DFT results

[r²SCAN] SrScHfPt₂ [I4̄m2, No. 119]: mean Bader basin volume (Sr) = 19.6 Å³, mean Bader basin volume (Sc) = 11.8 Å³, mean Bader basin volume (Hf) = 17.1 Å³, mean Bader basin volume (Pt) = 34.1 Å³